Calculated properties

With r²SCAN, we obtain for diffusion of the Al_i defect along the Σ = 5 (310)[001] symmetric tilt CSL boundary in NiAl of the CsCl structure type (remark: not checked against measurements; a path might leave an antisite behind; may depend on the cell's width) an activation energy for migration along [1-30] of 2.73 eV.
Calculations on Sn-doped tetragonal ZrO2 (P42/nmc) with 12.5% of the cation sites substituted (cell and ions relaxed to zero stress, single Zr28Sn4O64 SQS cell) with r²SCAN+rVV10 yield an average effective coordination number of Sn of 5.5, an average bond length of Sn of 2.056 angstrom, an average effective coordination number of Zr of 6.4, an average bond length of Zr of 2.142 angstrom, an average effective coordination number of O of 3.1 and an average bond length of O of 2.132 angstrom.
Calculations on the aqueous conversion of [Ni(OH)2(H2O)4] (octahedral, triplet) to [Ni(OH)2(H2O)3] (square pyramidal, triplet) (balanced by liquid water) with ωB97M-V/SMD//B3LYP-D4 with no outer waters (remark: not checked against measurements) yield a change in standard Gibbs free energy at 25 °C of 0.1 kJ mol⁻¹.
With r²SCAN, we obtain for slip along [100] on the (010) plane of NbAs [I4_1md, tetragonal] (cut between adjacent atomic planes with a spacing of 1.73 Å) (remark: not checked against measurements) an unstable SFE with out-of-plane relaxation only of 2295 mJ/m², a position of the unstable stacking fault as a fraction of the slip vector (normal relaxation only) of 0.5 and a peak restoring shear stress from the GSFE curve, normal-only relaxation of 23.74 GPa.
With HSE, we obtain for the (V_Si + In_Si) complex in Si (charge -1, spin 1, about D3d symmetry, nucleus: Si with 4 Si at 2.35 to 2.36 Å, 3.91 Å from the atom with the most spin, mean of 12 alike) an integrated spin magnetization in the atom's Voronoi volume of 0.018 electrons, a s contribution to the site's PAW-sphere spin magnetisation of 0.001 electrons, a spin-up minus spin-down p occupation in the atom's PAW sphere of 0.008 electrons and a d contribution to the site's PAW-sphere spin magnetisation of 0.001 electrons.
Calculations on O vacancy with added N near the amorphous HfO2/amorphous InGa3Zn2O8 interface (in the amorphous HfO2, 5.8 Å away from interface 1) with HSE (remark: one site in one model; includes a wider rearrangement of the stack; this method missed its lab check) yield a defect level (+4/+2) above EV of a-InGa3Zn2O8 of 2.41 eV and a defect level (+2/-1) above EV of a-InGa3Zn2O8 of 2.66 eV.
Calculations on a Ga atom (bonded to 4 O at 1.81 to 1.87 Å) (the higher in coupling of 2 such) in non-crystalline In–Ga–Zn oxide with [In]:[Ga]:[Zn] = 4:2:3 (melt-quench model no. 1, without defects) with LAK on r²SCAN geometries (remark: such values missed their lab check; a learned potential made the glass) yield a ⁷¹Ga quadrupolar coupling constant C_Q of 12.9 MHz.
With r²SCAN+rVV10, we obtain for ZrO2 (Pca2₁) doped with Si at 6.25% of the cation sublattice (Zr30Si2O64 SQS supercell, one configuration, matched to the polar phase's (001) plane at -3% biaxial strain, own lowest-energy orientation) (remark: not checked against measurements) an energy relative to the polar orthorhombic Pca2_1 film of -31.3 meV per formula unit.
Calculations on a freestanding anatase (I41/amd) TiO2 (001) slab with 5 cation layers (nothing adsorbed on either face) with one-shot HSE06 on r²SCAN+rVV10 orbitals and geometries (remark: not checked against measurements; these methods wrongly put other TiO2 phases below rutile) yield a relative energy E_rel (bulk P42/mnm rutile = 0) of 295.0 meV per cation and a bulk transformation energy from rutile (P42/mnm) to the polymorph from which the slab was cut of -90.5 meV per cation.
Calculations on gaseous ZrCpMe3⁻ (doublet, anion of: (cyclopentadienyl)trimethylzirconium) with ωB97X-D3(BJ) yield a net Hirshfeld charge on the Zr atom of 0.44 e, a q_Hirshfeld(Cp) of -0.36 e, a min. Hirshfeld charge per Me ligand of -0.38 e, a q_max (Hirshfeld, single CH3 ligand) of -0.35 e, an unpaired spin population on zirconium from Hirshfeld analysis of 0.69 and a Hirshfeld spin population on the Cp ligand of 0.20.
Calculations on initially bare wurtzite ZnO(10-10), after replacing 0.7 O per nm² by 2 Cl each (1.34 nm² cell) with RPBE//r²SCAN+rVV10 yield a ΔV_vac relative to the unmodified surface, referenced to the bulk-like potential in the slab interior of 0.30 eV.
With HSE, we obtain for a V_O filled by one H in amorphous In-Ga-O, In:Ga = 1:5 (site-averaged, Fermi level at the conduction band minimum (n-type limit), ½O2 and ½H2 references) (remark: a learned potential made the glass; not checked against measurements) an energy of formation for charge state +1 of 3.81 eV.
With rev-vdW-DF2, we obtain for the band of the symmetric C-H stretch of CH3 bonded to C (3 modes per cell) at the reacting site after the step O-H* + Hf(NEtMe)4 → O-Hf(NEtMe)3* + HNEtMe on OH/H-terminated Ge(100)-(2×1) (one of each per dimer, all OH on the same side of the dimer row) (cell area 1.3 nm²) (remark: not checked against measurements; the product may have lower forms) an infrared intensity per cell for polarization perpendicular to the surface of 8.8 km/mol.
With scalar-relativistic PBE0, we obtain for an isolated system of one neutral ruthenium atom and one neutral tungsten atom (collision: head-on, energy: CM frame, electronic state: lowest found) (remark: not checked against measurements) an apsis of the collision at 300 eV of 0.941 angstrom, an apsis of the collision at 1000 eV of 0.717 angstrom and an apsis of the collision at 3000 eV of 0.528 angstrom.
With r²SCAN, we obtain for an O atom (bonded to 2 In and 1 Ga at 1.90 to 2.10 Å) in amorphous In-Ga-Zn oxide (In:Ga:Zn = 2:2:1) (defect-free, quenched sample 5) (remark: such values missed their lab check; a learned potential made the glass) a ¹⁷O C_Q of 4.85 MHz and an EFG tensor asymmetry of 0.52.
Calculations on the protolytic elimination of H2 from SiH2I2 + HCOOH to form SiHI2OCHO in the gas phase with PBE0-D3(BJ)//ωB97X-D3(BJ) (remark: the same calculation in ωB97M-V missed its lab check on activation energies) yield an enthalpy of activation at 298 K (singlet pathway, from separated reactants) of 74.4 kJ mol⁻¹.
Calculations on chlorine interstitial defect in amorphous In-Ga-Zn oxide of metal composition In:Ga:Zn = 1:4:1 (EF = E_CBM, with respect to ½Cl2, site geometry at charge -1: chloride ion, d(Cl–Zn) = 2.33 Å, d(Cl–In) = 2.71 Å) with DD-PBE0 (remark: a learned potential made the glass; not checked against measurements; one site in one model) yield an energy of formation for charge state -1 of -1.62 eV.
With r²SCAN+rVV10 on rescaled r²SCAN geometries, we obtain for C migration by the interstitial mechanism in Ru [P63/mmc] (remark: the same calculation in r2SCAN missed its lab check on diffusivities) a classical migration barrier in the [001] direction (no zero-point correction) of 1.48 eV and a migration energy Em along [001] including r2SCAN ZPE of 1.47 eV.
With PBE0-D3(BJ)/SMD//B3LYP-D4, we obtain for Si–C bond cleavage in the SiC or SiCO cluster model Si(OH)3-CH2SiH3 by F⁻ in aqueous solution (extra explicit waters: 6, etchant: 1 M, mechanism: associative) (remark: this method missed its lab check; the change with temperature is unreliable) a log10 of the Eyring rate constant per bond (s⁻¹) at 80 °C and 1 M etchant of -7.6.
Calculations on a free-standing (001) slab of monoclinic (P21/c) Hf0.5Zr0.5O2 with 6 cation layers (Hf/Zr/Hf/Zr plane sequence, 1 O replaced per side per 27 Å² cell, with 2 Cl for every O removed) with HSE06 on r²SCAN+rVV10 geometries (remark: this method missed its lab check; the k-mesh can miss a band edge) yield an ionization energy from the bulk VBM at the surface with the higher vacuum level of 9.33 eV and an ionization energy from the bulk VBM at the surface with the lower vacuum level of 8.89 eV.
Calculations on a tetragonal PbTiO3(001) film (space group P4mm) between two short-circuited SrO-terminated SrRuO3(001) electrodes (17 cation planes thick, ending in TiO2, cubic perovskite SrRuO3 strained to fit the film, abrupt single-domain model, with Zr in place of all the outermost cations at its top interface, polarized away from the top interface) with TASK on r²SCAN+rVV10 geometries (remark: the same calculation in HSE06 missed its lab check; sensitive to spin; carriers spilled into the film in r2SCAN+rVV10, so barriers and fields reflect a pinned band edge, not the interface) yield an n-type SBH (polarization away from the interface) of 1.19 eV, an EC − EF at the interface that the polarisation points towards of -0.37 eV, a hole injection barrier at the electrode from which the polarization points away of 1.30 eV and a hole SBH at the interface on the head side of the polarization vector of 2.86 eV.
With PBEsol ΔSCF on r²SCAN+rVV10 geometries, we obtain for a Cl atom (in ClMoO2; bonded to Mo; accepting an H bond from O) of the adsorbed product of the step O-H* + MoO2Cl2 → O-MoO2Cl* + HCl on GaN(0001), with OH on three in four of the top Ga atoms and H2O on the rest (coverage 0.95 per nm²) (remark: not checked against measurements; the slab has an unscreened polarization field; the surface is metastable, as it has a lower form; the product may have lower forms) a ΔBE(Cl 2p3/2) vs. Cl bonded to Mo in MoO2Cl2(g) of -3.49 eV.
Calculations on the V_In defect in InP (spin state with total moment 1 μB for defect charge 0 and 2 μB for defect charge -1, metastable form of the defect at charge 0) with HISS (remark: the same atoms are lower as another defect; may be a broken-symmetry spin state; the spin is unsure; the carrier changes its orbital on the way; such barriers missed their lab check, and real ones can be far lower) yield a hole capture barrier from Marcus theory (initial charge state -1) of 0.02 eV.
Calculations on surface-bound AlHI2 on aluminum-terminated Al3Ta(110) with detailed balance with unit sticking on r²SCAN+rVV10//rev-vdW-DF2 (remark: the same calculation in rev-vdW-DF2 missed its lab check on binding energies) yield a log10 of the desorption rate constant in s⁻¹ at 200 °C of -10.7, a log10 of the desorption rate constant in s⁻¹ at 300 °C of -5.8 and a log10 of the desorption rate constant in s⁻¹ at 400 °C of -2.4.